DFT results

Crystal & Space group & Case & Theory & Remark & Result \\
\hline
trinickel silicide (Ni$_{3}$Si) & Pm$\bar{3}$m & Co dissolved, element-rich limits at μ$_{i}$ = μ$_{i}$(pure element) or where a vacancy formation energy reaches zero, other compounds neglected & PBEsol on r²SCAN geometries & the same calculation in r2SCAN missed its lab check; this route is in doubt & equilibrium activation energy for diffusion by the Ni vacancy mechanism, relative to its most stable site (Ni-rich limit) 2.94 eV; equilibrium E$_{a}$ for Ni-vacancy-assisted diffusion from the ground-state site, Si-rich 2.23 eV \\
Ni$_{2}$Al$_{3}$ & P$\bar{3}$m1 & Cd dissolved, element-rich limits at μ$_{i}$ = μ$_{i}$(pure element) or where a vacancy formation energy reaches zero, other compounds neglected & r²SCAN & this method missed its lab check; this route is in doubt & equilibrium activation energy for diffusion by the Ni vacancy mechanism, relative to its most stable site (Ni-rich limit) 6.48 eV; equilibrium E$_{a}$ for Al-vacancy-assisted diffusion from the ground-state site, Ni-rich 2.91 eV; equilibrium E$_{a}$ for Ni-vacancy-assisted diffusion from the ground-state site, Al-rich 2.75 eV; equilibrium activation energy for diffusion by the Al vacancy mechanism, relative to its most stable site (Al-rich limit) 4.50 eV \\